DFT results

Calculations on substitutional Se on the Cl site in teepleite (Na2H4BO4Cl) (1 of 4 replaced) with r2SCAN+D3(BJ) yield a total spin magnetic moment of the cell of 1 Bohr magnetons and a maximum atom-resolved spin moment of 0.476 Bohr magnetons.